Calculations on the etch step (*O)SiF3 + HF(g) + HF(g) → *OH + HF(g) + SiF4(g) (HF breaking the last Si-O back bond, with a second HF as the proton's relay; once the site has reacted with 2 HF) on (101) surface of α-cristobalite SiO2 with 4.9 fluorine atoms per square nanometer (1.63 nm² cell) with r2SCAN+rVV10 (remark: a lower adsorbed state, with the proton already passed, may exist) yield a zero-point energy correction to the barrier relative to the adsorbed reactant of -0.10 eV and a change in zero-point energy on co-adsorption of the two molecules before they react of 0.18 eV.

Calculations on the gas-phase reaction SiCl3(CH2CH2CH3) + Si(O)(OSiH3)3 → SiCl3(CHCH2CH3) + Si(OH)(OSiH3)3 (second reactant: a molecular model of a non-bridging oxygen, which is an Si-O radical; surface modeled: silica) with CCSD(T)//ωB97X-D3(BJ) (remark: not checked against measurements) yield a Δ_rH(298 K) of -104.8 kJ/mol.

With r2SCAN+rVV10//rev-vdW-DF2, we obtain for the loss of one F atom from adsorbed AlH2F to the Al/Rh-terminated RhAl(110) surface, leaving AlH2* and F* (remark: the same calculation in rev-vdW-DF2 missed its lab check; the saddle has no imaginary mode on a rigid slab) an activation energy from the adsorbed reactant of 1.52 eV and an apparent activation barrier, referenced to the gas-phase reactant of -2.06 eV.

Calculations on the gas-phase reaction Ag(hfac)(SMe2) → Ag(hfac) + Me2S (hfac: hexafluoroacetylacetonato) with a collision-limit estimate on CCSD(T)//PBE0-D3(BJ) (remark: not checked against measurements) yield an upper limit of log10 k∞ (k∞ in s⁻¹) at 200 °C of 5.0, an upper limit of log10 k∞ (k∞ in s⁻¹) at 300 °C of 7.4 and an upper limit of log10 k∞ (k∞ in s⁻¹) at 400 °C of 9.0.

With transition-state theory on ωB97M(2)//PBE0-D3(BJ), we obtain for the gas-phase reaction Ga(OtBu)3 + H2O → Ga(OH)(OtBu)2 + tBuOH (remark: not checked against measurements; the saddle lies below the separated products; the reactants first form a complex; the barrier from the reactants' complex may be much higher) a log10 k_eff (s⁻¹) per molecule at 100 Pa co-reactant pressure and 200 °C of 5.5, a log10 k_eff (s⁻¹) per molecule at 100 Pa co-reactant pressure and 300 °C of 5.0 and a log10 k_eff (s⁻¹) per molecule at 100 Pa co-reactant pressure and 400 °C of 4.7.

Calculations on the reaction SiHF2* → SiF2* + H* on Si-terminated TaSi2(10-12) with harmonic transition-state theory on RPBE//rev-vdW-DF2 yield a log10 of the forward rate constant in s⁻¹ at 200 °C of 10.7, a log10 of the forward rate constant in s⁻¹ at 300 °C of 11.2, a log10 of the forward rate constant in s⁻¹ at 400 °C of 11.5 and a log₁₀(k_−1/s⁻¹), reverse step, per site with θ = 1 for each reacting adsorbate, T = 300 °C of 9.4.

Calculations on interstitial tungsten (W_i) in HfO4Zr in Cmmm, No. 65 with HSE06 hybrid DFT yield a shortest W–O bond length, q = +6 of 1.87 Å, a shortest W–O bond length, q = +5 of 1.90 Å, a shortest W–O bond length, q = +4 of 2.01 Å, a shortest W–O bond length, q = +3 of 2.05 Å, a shortest W–O bond length, q = +2 of 2.07 Å and a shortest W–O bond length, q = +1 of 2.14 Å.

With PBE0-D3(BJ)//ωB97X-D3(BJ), we obtain for gaseous Ga(MeCp)Me2 (name: dimethyl(methylcyclopentadienyl)gallium) (remark: not checked against measurements) an IP_vert of 7.92 eV, an adiabatic IP of 7.32 eV, an EA_ad of 0.15 eV and a first VDE of the corresponding monoanion of 1.17 eV.